DFT results

[rev-vdW-DF2] pristine Cu(111), ordered monolayer of the thiol C12H26S (R-SH → RS* + ½ H2, R = dodecyl), molecules packed at 5.21 per nm², 2 to a cell (remark: not checked against measurements): substrate workfunction (WF) before SAM deposition = 5.07 eV
[optB88-vdW on rev-vdW-DF2 geometries] pristine Mo(110), ordered monolayer of the phosphonic acid C11H25O4P (R-PO(OH)2 → RPO3H* + ½ H2, R = 11-hydroxyundecyl), molecules packed at 4.09 per nm², 2 to a cell (remark: not checked against measurements; noisy by about 0.05 eV): substrate workfunction (WF) before SAM deposition = 4.86 eV